Computed values

Task: estimate the DD-RSH-CAM result for an Y_Mg center in ordered Mg0.5Zn0.5Se [P-4m2, tetragonal] (alloy with ordered site occupancies).
Answer: nearest-neighbor Y-Se distance (charge state +1) 2.69 Å, Y off-site displacement, q = +1 0.02 Å, nearest-neighbor Y-Se distance (charge state -1) 2.71 Å and Y off-site displacement, q = -1 0.34 Å